Computed values

crystal  system  theory  forming H–C bond length [Å]  BO_Mayer(H–C) of the forming bond
the transition state of the gas-phase protolysis Al(CH3)3 + (CH3)3CNH2 → Al((CH3)3CNH)(CH3)2 + CH4  singlet path  ωB97X-D3(BJ)  1.42  0.46